Calculated properties

Q: What does r2SCAN+rVV10 give for the etch step (*N)SiF3 + HCl(g) → *NH + SiClF3(g) (HCl breaking the last Si-N back bond; once the site has reacted with 2 HF) on Si3N4 (amorphous, surface NH2: 4.3 nm⁻², surface NH: 4.3 nm⁻²) (Si center with bond distances of 1.57, 1.58 and 1.59 Å to F and 1.68 Å to N before reaction, 1.68 Å bond cleaved, 1.16 nm² simulation cell) (remark: its edge-sharing tetrahedra may be unusually reactive; one patch of a glass that a learned potential made; one site of one small amorphous model; the reference surface relaxed to a lower form; the surface is metastable, as it has a lower form)?
A: The computed band gap Eg of the thin slab after reaction (surface states included, any gas-phase product removed) is 3.80 eV.

Task: estimate the r2SCAN+rVV10 result for the etch step (*O)SiF3 + HF(g) → *OH + SiF4(g) (HF breaking the last Si-O back bond, with a neighbouring group of the surface as the proton's relay; once the site has reacted with 2 HF) on α-quartz SiO2(10-10) with 7.6 vicinal silanols per nm² (periodic slab with a lateral area of 1.31 nm²).
Answer: computed electronic gap of the starting thin slab model, counting surface states 6.17 eV